crystal & symmetry & system & theory & remark & result & experiment \\
\hline
InGaAl2As2Sb2 & Pm & +2.4% biaxial strain in the (001) plane & DFT-PBE & - & energy relative to the unstrained cell 10.05 meV/atom; mean in-plane stress, positive in tension 2.305 GPa & - \\
L10-ordered MnGa & - & - & DFT-PBE & - & density of states within about 0.2 eV of the Fermi level 0.470 states/eV per atom; mean Fermi velocity 5.244 10⁵ m/s; spin polarisation near the Fermi level -27.77 %; largest spin moment on one atom 2.464 μB & - \\
Sn$_3$Se$_4$S$_2$ & - & nanosheet & DFT-PBE & doubtful & mean electron effective mass 0.35 electron masses & - \\
4H-zinc sulphide & - & - & DFT (LDA) & - & theoretical smallest direct gap 2.094 eV & band gap = 3.85 eV (4H) \\